We ran r2SCAN on HSE06 geometries on the O interstitial paired with the O interstitial (O(i)–O(i)) in beta-trisilicon tetranitride (No. 176) (charge -1, spin 1/2, about C1 symmetry, nucleus: N with 1 N at 1.36 Å and 2 Si at 1.73 to 1.75 Å, 1.36 Å from the atom with the most spin) (remark: the sign means little, as η is near 1) and found that its CQ(¹⁴N) is -4.70 MHz.
We ran r2SCAN on HSE06 geometries on B incorporated on the Ga sublattice paired with a Ga vacancy (B(Ga)–V(Ga)) in gallium mononitride (charge 0, spin 3/2, about C1 symmetry, nucleus: N with 3 Ga at 1.92 to 1.94 Å, 3.91 Å from the atom with the most spin) and found that its CQ(¹⁴N) is 3.51 MHz and its Voronoi atomic spin population ρ is 0.756 electrons.
When interstitial C in wurtzite AlN (P63mc) (charge +3, spin 1/2, about C3v symmetry, nucleus: N with 4 Al at 1.83 to 1.91 Å, 3.41 Å from the atom with the most spin, mean of 3 alike) is calculated with r2SCAN on HSE06 geometries (remark: this charge is never the stable one; a lower, rearranged state exists), the CQ(¹⁴N) is 0.15 MHz and the Voronoi atomic spin population ρ is 0.006 electrons.
When a N vacancy (V(N)) in disilicon dinitride oxide (No. 36) (charge +2, spin 1/2, about C1 symmetry, nucleus: N with 3 Si at 1.69 to 1.74 Å, 1.69 Å from the atom with the most spin) is calculated with r2SCAN on HSE06 geometries (remark: this charge is never the stable one), the CQ(¹⁴N) is -2.11 MHz and the Voronoi atomic spin population ρ is 0.054 electrons.
When a B vacancy paired with the H interstitial (V(B)–H(i)) in h-boron nitride (at the measured lattice, charge -1, spin 1/2, about C2v symmetry, nucleus: N with 2 B at 1.39 to 1.41 Å, with the most spin, mean of 2 alike) is calculated with r2SCAN on HSE06 geometries, the CQ(¹⁴N) is 1.01 MHz and the Voronoi atomic spin population ρ is 0.424 electrons.
When C on O's site next to N on O's site in α-quartz SiO2 (P3221) (charge 0, spin 1/2, about C1 symmetry, nucleus: N with 1 C at 1.45 Å and 2 Si at 1.75 to 1.76 Å, part of the defect, 1.45 Å from the atom with the most spin) is calculated with r2SCAN on HSE06 geometries, the CQ(¹⁴N) is 3.12 MHz and the Voronoi atomic spin population ρ is 0.171 electrons.